DFT results

compound, symmetry, case, theory, remark, result
W, Im-3m, "(110) fault at 50% of the 1/2[1-11] shear displacement, short supercell", RPBE on r²SCAN geometries, not checked against measurements, γ_GSF 1709 mJ/m²
halfway point of 1/6[11-2] slip on the (111) plane in random fcc Ag0.75Zn0.25, -, segregation not included, r2SCAN meta-GGA, not checked against measurements, generalized stacking-fault energy γ_GSF 80.0 mJ/m²
halfway point of 1/6[11-2] slip on the (111) plane in random fcc Al0.917Zn0.083, -, segregation not included, RPBE on r²SCAN geometries, not checked against measurements, generalized stacking-fault energy γ_GSF 143 mJ/m²
random substitutional bcc Mo0.75Ta0.25 alloy at the midpoint of the (110) GSFE curve for slip vector 1/2[1-11], -, segregation not included, RPBE on r²SCAN geometries, not checked against measurements, generalized stacking-fault energy γ_GSF 1462 mJ/m²
random substitutional bcc Mo0.5Ti0.5 alloy at the midpoint of the (110) GSFE curve for slip vector 1/2[1-11], -, segregation not included, PBEsol on r²SCAN geometries, not checked against measurements, generalized stacking-fault energy γ_GSF 873 mJ/m²
halfway point of 1/6[11-2] slip on the (111) plane in random fcc Au0.917Pd0.083, -, segregation not included, RPBE on r²SCAN geometries, not checked against measurements, generalized stacking-fault energy γ_GSF 81.4 mJ/m²
halfway point of 1/6[11-2] slip on the (111) plane in random fcc Al0.917Cu0.083, -, segregation not included, PBEsol on r²SCAN geometries, not checked against measurements, generalized stacking-fault energy γ_GSF 163 mJ/m²
halfway point of 1/6[11-2] slip on the (111) plane in random fcc Ag0.917Al0.083, -, segregation not included, RPBE on r²SCAN geometries, not checked against measurements, generalized stacking-fault energy γ_GSF 77.2 mJ/m²